Simulation summary

monoclinic (P21/c) Hf0.5Zr0.5O2 with Sc on 12.5% of the cation sites and compensating vacancies on 3.12% of the O sites, stress-free, one quasi-random Hf14Zr14Sc4O62 cell by DFT (PBEsol) (remark: not checked against measurements) -> tr(ε_∞)/3 5.02
(Al, Ta) co-doped monoclinic ZrO2 (P21/c) with 12.5% Al and 12.5% Ta on the cation sites, zero pressure, one Zr24Al4Ta4O64 SQS by r2SCAN meta-GGA (remark: not checked against measurements) -> tr(ε_∞)/3 4.78
monoclinic (P21/c) HfO2 with Al on 6.25% of the cation sites, Sc on 6.25% of the cation sites and compensating vacancies on 3.12% of the O sites, stress-free, one quasi-random Hf28Al2Sc2O62 cell by r2SCAN+rVV10 (remark: not checked against measurements) -> tr(ε_∞)/3 4.45
Si-substituted Pca2₁ ZrO2, 6.25% of cation sites, zero pressure, one Zr30Si2O64 SQS by DFT-LDA (remark: not checked against measurements) -> tr(ε_∞)/3 5.36
tetragonal (P42/nmc) HfO2 with Sc on 6.25% of the cation sites and compensating vacancies on 1.56% of the O sites, clamped to the polar phase's (111) plane at +3% biaxial strain, in its own lowest orientation, one quasi-random Hf30Sc2O63 cell by DFT (PBEsol) (remark: not checked against measurements; the tetragonal cell is distorted, and is tetragonal only on average) -> tr(ε_∞)/3 5.03
tetragonal (P42/nmc) ZrO2 co-doped with 3.12 at.% Lu and 3.12 at.% Ta (cation basis), zero pressure, one Zr30LuTaO64 SQS by HSE06 hybrid DFT (remark: not checked against measurements) -> tr(ε_∞)/3 4.73
tetragonal (P42/nmc) HfO2 with Ti on 6.25% of the cation sites, clamped to the polar phase's (001) plane at -2% biaxial strain, in its own lowest orientation, one quasi-random Hf30Ti2O64 cell by r2SCAN+rVV10 (remark: not checked against measurements; the tetragonal cell is distorted, and is tetragonal only on average) -> tr(ε_∞)/3 4.79
polar orthorhombic (Pca21) Hf0.5Zr0.5O2 with Al on 6.25% of the cation sites, Sc on 6.25% of the cation sites and compensating vacancies on 3.12% of the O sites, stress-free, one quasi-random Hf14Zr14Al2Sc2O62 cell by r2SCAN+rVV10 (remark: not checked against measurements; a more distorted form of the stress-free polar phase is lower) -> tr(ε_∞)/3 4.76
Hf0.5Zr0.5O2 in the tetragonal P42/nmc structure with Yb replacing 18.8% of the cations, charge-balanced by vacancies on 4.69% of the O sites, zero pressure, one Hf13Zr13Yb6O61 SQS by HSE06 hybrid DFT (remark: not checked against measurements; the tetragonal cell is distorted, and is tetragonal only on average; nearer to cubic than to tetragonal) -> tr(ε_∞)/3 4.39
HfO2:(La,Nb) in the polar Pca2₁ phase, on 3.12% and 3.12% of cation sites respectively, zero pressure, one Hf30LaNbO64 SQS by HSE06 hybrid DFT (remark: not checked against measurements) -> tr(ε_∞)/3 4.46
HfO2:Si (space group P42/nmc, 12.5 at.% Si on a cation basis, dopants successively filling neighboring cation planes ⊥ the polar phase's a axis), no applied stress or strain, modeled with a Hf28Si4O64 cell by DFT-LDA (remark: not checked against measurements; the tetragonal cell is distorted, and is tetragonal only on average) -> tr(ε_∞)/3 4.96
Hf0.5Zr0.5O2 in the tetragonal P42/nmc structure with La replacing 12.5% of the cations, charge-balanced by vacancies on 3.12% of the O sites, Hf14Zr14La4O62 SQS supercell, one configuration, matched to the polar phase's (001) plane at 0% biaxial strain, own lowest-energy orientation by r2SCAN meta-GGA (remark: not checked against measurements; the tetragonal cell is distorted, and is tetragonal only on average) -> tr(ε_∞)/3 4.80